Simulation summary

Crystal, Space group, Case, Method, Remark, Formation energy [eV/atom]
PdSnSe2, R-3m, -, HSE06, doubtful: it includes the strain energy of another functional's geometry, -0.3
YbOBr, P4/nmm, "sheet, 1 layer", r2SCAN+D4, -, -2.8